Calculated properties

FeVO4 (iron vanadium oxide) in Cc by r²SCAN+U => shear modulus G 61 GPa, Young's modulus E 157 GPa
B2As in C2/m by r²SCAN+rVV10 => shear modulus G 57 GPa, Young's modulus E 132 GPa
WC-type VN by DFT (r2SCAN) => shear modulus G 278.9 GPa, Young's modulus E 664 GPa; vs experiment: VN (Fm-3m): shear modulus = 159 GPa (isotropic average); VN (NaCl type, Fm-3m): Young's modulus = 357 GPa
rhombohedral MoB2 by DFT (r2SCAN) => shear modulus G 237 GPa, Young's modulus E 567 GPa; vs experiment: MoB2 (phase not stated): Young's modulus = 569 GPa
PbIn2Se4 (lead indium selenide) in Pnma by r²SCAN+rVV10 => shear modulus G 25 GPa, Young's modulus E 66 GPa
farringtonite-type Co3(PO4)2 in P21/c by r²SCAN+U => shear modulus G 35 GPa, Young's modulus E 92 GPa
LaTi4Sb12 in Im-3 by DFT (r2SCAN) => shear modulus G 22 GPa, Young's modulus E 60 GPa
Nb4S5 in R3m by r²SCAN+rVV10 => shear modulus G 57 GPa, Young's modulus E 141 GPa